DFT results

[DFT-PBEsol] Zn at a Σ = 13 (431)[-111] symmetric tilt GB in face-centred cubic Cu, 1 solute atom per 0.98 nm² (remark: the same calculation in r2SCAN missed its lab check): minimum segregation energy over all sites, relative to a substitutional site in bulk Cu (negative if bound) = -0.20 eV